DFT results

| Crystal | Symmetry | observed | Method | Result |
|---|---|---|---|---|
| Sb₂S₃ | C2/m | Sb2S3 (amorphous): refractive index 3.148 (at 633 nm, ellipsometry); Sb2S3 (phase not stated): electronic permittivity 9.5 (single crystal, along c, 90 K, far-infrared reflectivity); Sb2S3 (stibnite, Pnma): size of the birefringence 0.75 (single crystal, at 589 nm, difference of two measured principal indices) | r²SCAN+rVV10 shifted to the HSE06 gap | n∞ 3.03; electronic contribution to the dielectric constant 9.20; optical constant n at 589 nm 3.61; long-wavelength birefringence 0.407; birefringence (λ = 589 nm) 0.567; photon energy at which the direct absorption coefficient reaches 1 μm⁻¹ 1.75 eV |
| RbNaTeBr₆ | P312 | - | r²SCAN+rVV10 shifted to the HSE06 gap | n∞ 2.05; electronic contribution to the dielectric constant 4.20; optical constant n at 589 nm 2.21; long-wavelength birefringence 0.002; birefringence (λ = 589 nm) 0.012; Abbe no. 7.4 |
| β-Cu2P2O7 | C2/m | - | r²SCAN shifted to the HSE06 gap | n∞ 1.76; electronic contribution to the dielectric constant 3.08; optical constant n at 589 nm 1.79; long-wavelength birefringence 0.190; birefringence (λ = 589 nm) 0.219; Abbe no. 31 |
| Li2CuN | Pnma | - | r²SCAN shifted to the HSE06 gap | n∞ 2.85; electronic contribution to the dielectric constant 8.10; optical constant n at 589 nm 2.92; long-wavelength birefringence 0.573; birefringence (λ = 589 nm) 0.755; photon energy at which the direct absorption coefficient reaches 1 μm⁻¹ 1.24 eV |
| Cs₂Ti(IO₃)₆ | R3̄ | - | r²SCAN shifted to the HSE06 gap | n∞ 1.99; electronic contribution to the dielectric constant 3.95; optical constant n at 589 nm 2.05; long-wavelength birefringence 0.062; birefringence (λ = 589 nm) 0.059; Abbe no. 22 |
| C6H22Cl4N2Sn | P-1 | - | r²SCAN+rVV10 shifted to the HSE06 gap | n∞ 1.66; electronic contribution to the dielectric constant 2.77; optical constant n at 589 nm 1.69; long-wavelength birefringence 0.022; birefringence (λ = 589 nm) 0.023; Abbe no. 43 |
| BiSc(PO4)2 | P-3m1 | - | r²SCAN shifted to the HSE06 gap+SOC | n∞ 1.90; electronic contribution to the dielectric constant 3.61; optical constant n at 589 nm 1.95; long-wavelength birefringence 0.045; birefringence (λ = 589 nm) 0.040; Abbe no. 26 |
| KNiVO₄·H₂O | Pmn2₁ | - | r²SCAN+U shifted to the HSE06 gap | n∞ 1.87; electronic contribution to the dielectric constant 3.49; optical constant n at 589 nm 1.91; long-wavelength birefringence 0.059; birefringence (λ = 589 nm) 0.064; Abbe no. 28 |
| SrCa2Te3 | P-3m1 | - | r²SCAN shifted to the HSE06 gap+SOC | n∞ 2.39; electronic contribution to the dielectric constant 5.70; optical constant n at 589 nm 2.57; long-wavelength birefringence 0.002; birefringence (λ = 589 nm) 0.003; photon energy at which the direct absorption coefficient reaches 1 μm⁻¹ 3.14 eV |
| FePaMoO₆ | P3̄1c | - | r²SCAN+U shifted to the HSE06 gap | n∞ 2.68; electronic contribution to the dielectric constant 7.20; optical constant n at 589 nm 2.55; long-wavelength birefringence 0.235; birefringence (λ = 589 nm) 0.125; photon energy at which the direct absorption coefficient reaches 1 μm⁻¹ 1.18 eV |
| Ba₄PdO₆ | R3̄c | - | r²SCAN shifted to the HSE06 gap | n∞ 2.17; electronic contribution to the dielectric constant 4.71; optical constant n at 589 nm 2.27; long-wavelength birefringence 0.021; birefringence (λ = 589 nm) 0.025; Abbe no. 14 |
| CsK₂Bi₂Br₉ | P321 | - | r²SCAN+rVV10 shifted to the HSE06 gap | n∞ 2.05; electronic contribution to the dielectric constant 4.22; optical constant n at 589 nm 2.19; long-wavelength birefringence 0.025; birefringence (λ = 589 nm) 0.034; Abbe no. 9.6 |